Simulation summary

At the HSE06 at r2SCAN's lattice level, a N–Zn defect pair (N_O–Zn_Cu) in cuprite cuprous oxide (defect charge 0, point group C3v) shows a mean N–Cu distance (defect N to 3 Cu neighbours) of 1.822 Å.